formula & system & method & result \\
\hline
gaseous MoO2Cl2(AsH3)⁺ & doublet, cation of: (arsine)dichlorodioxomolybdenum & ωB97X-D3(BJ) & lowest Hirshfeld spin population on one O atom 0.03; highest Hirshfeld spin population on one O atom 0.13; Hirshfeld spin population on each Cl atom 0.00; Hirshfeld spin population on the arsine ligand 0.81 \\
gaseous MoO2ClBr⁺ & doublet, cation of: bromochlorodioxomolybdenum & ωB97X-D3(BJ) & lowest Hirshfeld spin population on one O atom 0.01; highest Hirshfeld spin population on one O atom 0.07; Hirshfeld spin population on the Cl atom 0.00; Hirshfeld spin population on the Br atom 0.94 \\
gaseous CrO2Cl2⁺ & doublet, rearranged, cation of: dichlorodioxochromium & ωB97X-D3(BJ) & lowest Hirshfeld spin population on one O atom -0.17; highest Hirshfeld spin population on one O atom -0.01; lowest Hirshfeld spin population on one Cl atom -0.01; highest Hirshfeld spin population on one Cl atom 0.00 \\